{"formula": "bare Ru(0001) surface", "case": "reaction Ru(dmpd)2 → C14H21Ru* + H* (by C-H scission; Ru(dmpd)2 = bis(2,4-dimethylpentadienyl)ruthenium) at a full inhibitor layer of butanethiol (bound by BuSH → C4H9S* + ½ H2; 5.7 per nm²), less one molecule per cell,, cell footprint 1.57 nm²", "xc": "r²SCAN+rVV10", "remark": "not checked against measurements; an unconfirmed saddle", "transition-state energy (relative to the separated reactants) [eV]": 2.60, "activation barrier (from the adsorbed state) [eV]": 3.28, "shift of the transition-state energy by the inhibitor (inhibited less uninhibited surface, each at its best site) [eV]": 6.26}